We ran ωB97X-D3(BJ) on the exit-channel complex of the gas-phase RuF5 + SiH2Cl2 → RuHF4 + SiHCl2F ligand exchange (on the quartet potential energy surface) and found that its d(Ru–F) for the bond broken by the reaction is 4.55 Å, its Mayer bond index of the Ru-F bond that the reaction cleaves is 0.00, its d(Si–H) for the bond broken by the reaction is 3.32 Å, its Mayer bond index of the Si-H bond that the reaction cleaves is 0.00, its r_Ru–H (bond formed during the reaction) is 1.55 Å and its Mayer bond order for the ruthenium–hydrogen bond established in the course of the reaction is 0.87. We ran ωB97X-D3(BJ) on the reactant complex of the gas-phase ligand exchange RuOF4 + SiH3N(CH3)2 → RuO(N(CH3)2)F3 + SiH3F (2S+1 = 1) and found that its d(Ru–F) for the bond broken by the reaction is 1.95 Å, its Mayer bond index of the Ru-F bond that the reaction cleaves is 0.60, its d(Si–N) for the bond broken by the reaction is 1.86 Å, its Mayer bond index of the Si-N bond that the reaction cleaves is 0.77, its r_Ru–N (bond formed during the reaction) is 2.11 Å and its Mayer bond order for the ruthenium–nitrogen bond established in the course of the reaction is 0.62. We ran ωB97X-D3(BJ) on the reactant complex of the gas-phase protolysis RuF5 + N2H4 → Ru(NH2NH)F4 + HF (quartet) (remark: spin-contaminated) and found that its d(Ru–F) for the bond broken by the reaction is 2.08 Å, its Mayer bond index of the Ru-F bond that the reaction cleaves is 0.48, its d(H–N) for the bond broken by the reaction is 1.08 Å, its Mayer bond index of the H-N bond that the reaction cleaves is 0.79, its r_Ru–N (bond formed during the reaction) is 3.65 Å and its Mayer bond order for the ruthenium–nitrogen bond established in the course of the reaction is 0.00. We ran ωB97X-D3(BJ) on gaseous RuF(CO)2⁻ (singlet, anion of: dicarbonylfluororuthenium) and found that its r(Ru-F) is 1.973 Å, its distance from central Ru to ligand C is 1.778 Å, its angle between two Ru–C bonds is 81 °, its C-Ru-F bond angle (min.) is 139 ° and its widest angle at ruthenium between Ru–C and Ru–F bonds is 140 °. We ran ωB97X-D3(BJ) on the gas-phase reaction between RuOF4 and CH3 yielding RuOF3 and CH3F by abstraction and found that its r(Ru–F) of the reacting bond in the first reactant is 1.83 Å, its Mayer's bond order for the reacting ruthenium-fluorine bond in the first-listed reactant is 0.83 and its Hirshfeld charge of Ru in the first reactant is 1.00 e. We ran ωB97X-D3(BJ) on gaseous RuF2(NH2)⁺ (triplet, cation of: amidodifluororuthenium) and found that its distance from central Ru to ligand F is 1.782 Å, its r(Ru-N) is 1.780 Å, its angle between two Ru–F bonds is 141 °, its F-Ru-N bond angle (min.) is 109 ° and its widest angle at ruthenium between Ru–F and Ru–N bonds is 110 °. We ran ωB97X-D3(BJ) on the reactant complex of the gas-phase ligand exchange RuF5 + Zn(C2H5)2 → Ru(C2H5)F4 + Zn(C2H5)F (quartet) (remark: spin-contaminated) and found that its d(Ru–F) for the bond broken by the reaction is 2.12 Å, its Mayer bond index of the Ru-F bond that the reaction cleaves is 0.42, its d(Zn–C) for the bond broken by the reaction is 2.34 Å, its Mayer bond index of the Zn-C bond that the reaction cleaves is 0.37, its r_Ru–C (bond formed during the reaction) is 4.05 Å and its Mayer bond order for the ruthenium–carbon bond established in the course of the reaction is 0.00. When the reactant complex of the gas-phase abstraction RuF5 + H → RuF4 + HF (quintet) is calculated with ωB97X-V, the d(Ru–F) for the bond broken by the reaction is 1.83 Å, the Mayer bond index of the Ru-F bond that the reaction cleaves is 0.88, the r_H–F (bond formed during the reaction) is 2.53 Å and the Mayer bond order for the hydrogen–fluorine bond established in the course of the reaction is 0.00. When gaseous RuF2(OH)⁺ (triplet, cation of: difluoro(hydroxo)ruthenium) is calculated with ωB97X-D3(BJ), the distance from central Ru to ligand F is 1.759 Å, the r(Ru-O) is 1.768 Å, the angle between two Ru–F bonds is 134 ° and the fluorine–ruthenium–oxygen angle is 113 °. When the gas-phase insertion RuOF4 + SiH2 → RuO(SiH2F)F3 is calculated with ωB97X-D3(BJ), the r(Ru–F) of the reacting bond in the first reactant is 1.83 Å, the Mayer's bond order for the reacting ruthenium-fluorine bond in the first-listed reactant is 0.83 and the Hirshfeld charge of Ru in the first reactant is 1.00 e.